formula  symmetry  functional  energy of formation [eV per atom]
YLiCs$_{2}$Sb$_{2}$  Ibam  r²SCAN  -0.90
OsSi4As3P  P1  r²SCAN  -0.23